First-principles data

r2SCAN on HSE06 geometries predicts that Mg_Si–N_C in 4H-CSi (P63mc) (4H polytype, charge +1, spin 1, on the hexagonal site of C and the quasi-cubic site of Si, about Cs symmetry, nucleus: C with 3 Si at 1.85 to 1.87 Å and 1 Mg at 2.13 Å, with the most spin, mean of 2 alike) (remark: in a test radical the isotropic part was over 25% off the all-electron value) has an isotropic ¹³C hyperfine coupling a of 28.4 MHz and an axial ¹³C hyperfine coupling b (A∥ = a + 2b) of 19.2 MHz.
r2SCAN on HSE06 geometries gives Fe_C in diamond (C) (charge +1, spin 1/2, about D2d symmetry, nucleus: C with 3 C at 1.51 Å and 1 Fe at 1.75 Å, 1.75 Å from the atom with the most spin, mean of 4 alike) (remark: in a test radical the isotropic part was over 25% off the all-electron value) an isotropic ¹³C hyperfine coupling a of -20.2 MHz and an axial ¹³C hyperfine coupling b (A∥ = a + 2b) of -1.79 MHz.